Simulation summary

Crystal & Case & Functional & Total (electronic + ionic) dielectric constant \\
\hline
scheelite-type AsBiO₄ & (110) plane strained biaxially by -1.5% & r²SCAN+D3(BJ)-ATM & 28.4 \\